Computed values

r²SCAN on HSE06 geometries gives Pd on Al's site in wurtzite AlN [P63mc] (charge +1, spin 1, about C3v symmetry, nucleus: Al with 4 N at 1.87 to 1.91 Å, 3.02 Å from the atom with the most spin, mean of 3 alike) an aluminum-27 nuclear quadrupole coupling eQV_zz/h of 4.58 MHz and a Voronoi spin population of the atom of 0.001 electrons.
HSE predicts that Mg on Al's site next to a vacancy of Al in θ-Al2O3 [C2/m] (charge -1, spin 3/2, on the Al site with 4 O at a mean 1.77 Å and the Al site with 6 O at a mean 1.93 Å, about Cs symmetry, nucleus: Al with 6 O at 1.82 to 1.95 Å, 4.78 Å from the atom with the most spin, mean of 2 alike) (remark: the ground state is unsure) has an aluminum-27 nuclear quadrupole coupling eQV_zz/h of 5.06 MHz, an EFG asymmetry (V$_{xx}$ − V$_{yy}$)/V$_{zz}$ of 0.65, a Voronoi spin population of the atom of -0.007 electrons, an integrated s spin density inside the atomic PAW sphere of -0.004 electrons, a p contribution to the site's PAW-sphere spin magnetisation of -0.004 electrons and an integrated d spin density inside the atomic PAW sphere of 0.001 electrons.
r²SCAN on HSE06 geometries gives a defect pair of an aluminum dopant on a silicon site and an oxygen dopant on a carbon site in 4H-SiC (4H polytype, charge 0, spin 1/2, on the hexagonal site of C and the quasi-cubic site of Si, about C1 symmetry, nucleus: Al with 1 O at 1.94 Å and 3 C at 1.95 to 1.97 Å, part of the defect, 3.31 Å from the atom with the most spin) an aluminum-27 nuclear quadrupole coupling eQV_zz/h of 16.5 MHz and a Voronoi spin population of the atom of 0.020 electrons.
PBEsol on HSE06 geometries predicts that a defect pair of an aluminum dopant on a hafnium site and a tungsten dopant on a hafnium site in monoclinic HfO$_{2}$ [#14] (charge 0, spin 1/2, about C1 symmetry, nucleus: Al with 6 O at 1.85 to 2.18 Å, part of the defect, 3.8 Å from the atom with the most spin) has an aluminum-27 nuclear quadrupole coupling eQV_zz/h of -4.11 MHz and a Voronoi spin population of the atom of 0.001 electrons.
r²SCAN on HSE06 geometries predicts that a defect pair of an aluminum dopant on a zirconium site and an yttrium dopant on a hafnium site in ZrHfO$_{4}$ [#7] (polar orthorhombic phase, Hf and Zr in alternate (001) planes, charge -1, spin 1/2, about C1 symmetry, nucleus: Al with 6 O at 1.92 to 2.01 Å, part of the defect, 1.92 Å from the atom with the most spin) (remark: this charge is never the stable one) has an aluminum-27 nuclear quadrupole coupling eQV_zz/h of 3.23 MHz and a Voronoi spin population of the atom of -0.009 electrons.
DD-PBE0 on HSE06 geometries gives Al on Y's site next to Hf on Y's site in cubic Y2O3 [Ia-3] (charge 0, spin 1/2, on the Y site with 6 O at a mean 2.28 Å and the Y site with 6 O at a mean 2.28 Å, about C1 symmetry, nucleus: Al with 4 O at 1.81 to 1.88 Å, part of the defect, 3.37 Å from the atom with the most spin) an aluminum-27 nuclear quadrupole coupling eQV_zz/h of 14.0 MHz and a Voronoi spin population of the atom of 0.003 electrons.